{"compound": "PdNiGe2", "space_group": "Pmn21", "system": "(100) surface, 7.0 Å film", "method": "DFT-PBEsol", "work function [eV]": 4.6}
{"compound": "NiCo3Si4", "space_group": "R3, #146", "system": "Au incorporated on the Ni sublattice (Au(Ni)), 1 in every 4 substituted", "method": "DFT-PBE", "substitution energy [eV]": 2.8}